AgLiTaNbO<sub>6</sub> [R3], +2% axial strain in the [0001] direction | r²SCAN (remark: doubtful: it includes the strain energy of another functional's geometry) | elastic strain energy: 5.356 meV per atom